compound & system & method & remark & E_pass (N2 and H2 molecular references, < 0 if exothermic) at EF = E_midgap of amorphous In2O3 [eV] & passivation reaction energy (negative if exothermic) from NH3, releasing H2, Fermi level at mid-gap of amorphous In2O3 [eV] \\
\hline
O vacancy with added NH near the interface of amorphous HfO2 on amorphous In2O3 & 2.4 Å into the amorphous In2O3 from interface 1 & HSE06 & one site in one model; a lower structure may be missing; the passivant doesn't stay bonded at the defect; the defect moves or rebonds away from this site; includes a wider rearrangement of the stack; not checked against measurements & 0.18 & 1.29 \\